| Crystal | Space group | Case | Theory | Result |
|---|---|---|---|---|
| ordered RbH2Zn0.5Cd0.5OI3 | P1, triclinic | - | GGA-PBEsol | enthalpy of formation -1.12 eV/atom |
| Ni2GeSi | P21/m | (010) surface, 10.1 Å film | GGA-PBEsol | average distance from each atom to its closest neighbor 2.269 Å; slab thickness d between the centres of the outermost atoms 8.562 Å; minimum distance between any two atoms 2.221 Å |